Computed values

* Mn3P (#82), uniaxial [001] strain of +1.6%: r²SCAN DOS within ~0.4 eV of E_F 0.592 states/eV per atom, spin polarization ratio near the Fermi energy -21.09 %, largest local magnetic moment (spin contribution) 3.444 Bohr magnetons
* Y2SrS3 (#164), P3m1 chemical order, 33% hetero-pairs: r2SCAN-L (remark: doubtful: a label or description may not fit the structure that was computed) DOS within ~0.4 eV of E_F 0.365 states/eV per atom
* Au2ScO4 (#88), cell parameters taken from ScCu2O4: r²SCAN DOS within ~0.4 eV of E_F 0.456 states/eV per atom
* Nb6WTa5 (#71): HSE06 DOS within ~0.4 eV of E_F 1.049 states/eV per atom
* RhFe4La2B4 (#69): mBEEF DOS within ~0.4 eV of E_F 0.439 states/eV per atom, spin polarization ratio near the Fermi energy -26.29 %, largest local magnetic moment (spin contribution) 1.600 Bohr magnetons
* Fe2NbSr3S9 (#164): r²SCAN DOS within ~0.4 eV of E_F 0.424 states/eV per atom, spin polarization ratio near the Fermi energy -28.75 %, largest local magnetic moment (spin contribution) 3.380 Bohr magnetons
* Al7NiRh2Cu4 (#12), cell parameters taken from Ru4Rh2NiAl7: GGA-PBEsol DOS within ~0.4 eV of E_F 0.293 states/eV per atom
* TaMo3O8 (R-3): PBEsol+SOC DOS within ~0.4 eV of E_F 0.398 states/eV per atom, largest local magnetic moment (spin contribution) 1.928 Bohr magnetons, maximum on-site orbital magnetic moment (absolute value) 0.074 Bohr magnetons